Within r²SCAN, a Ga atom (neighbours O at 1.88, 1.90 and 1.92 Å; nearest metal Ga at 2.81 Å; 1.78 Å from the defect) with the most spin in its sphere at an O vacancy holding two H (charge +1; as H2; the missing O was bonded to 1 Ga and 2 Zn; nearest metals Ga at 1.8 Å, Zn at 2.6 Å, Zn at 2.8 Å, In at 3.1 Å and Ga at 3.7 Å) in low-density a-InGaZnO<sub>4</sub> model with ρ = 4.75 g·cm⁻³ (remark: not checked against measurements; a learned potential made the glass; the structure isn't a minimum in HSE06; this method's Ga and In couplings were 30 to 70% too small in two measured radicals; the isotropic part lacks core polarization; this form is never the stable one in HSE06) is found to have an isotropic average Tr(A)/3 of the ⁶⁹Ga hyperfine tensor of 2963 MHz, a principal value of A(⁶⁹Ga) with the smallest magnitude of 2889 MHz, a ⁶⁹Ga hyperfine tensor eigenvalue of second-largest magnitude of 2891 MHz and a largest-magnitude ⁶⁹Ga A-tensor principal component of 3109 MHz.
A Ga atom (neighbours O at 1.83, 1.85, 1.86 and 1.88 Å; nearest metal Ga at 2.94 Å; 3.86 Å from the defect) at an O vacancy holding two H (charge +1; as one H on metal and a hydroxyl; the missing O was bonded to 3 Ga; nearest metals Ga at 1.9 Å, Ga at 1.9 Å, Ga at 2.5 Å, Ga at 3.3 Å and Ga at 3.5 Å) in Ga<sub>2</sub>O<sub>3</sub> (amorphous) was studied in HSE06 on r²SCAN geometries (remark: not checked against measurements; a learned potential made the glass; this method's Ga and In couplings were 30 to 70% too small in two measured radicals; the isotropic part lacks core polarization; this form is never the stable one in HSE06), where its isotropic average Tr(A)/3 of the ⁶⁹Ga hyperfine tensor equals 100 MHz, its principal value of A(⁶⁹Ga) with the smallest magnitude equals 96.0 MHz, its ⁶⁹Ga hyperfine tensor eigenvalue of second-largest magnitude equals 96.0 MHz and its largest-magnitude ⁶⁹Ga A-tensor principal component equals 107 MHz.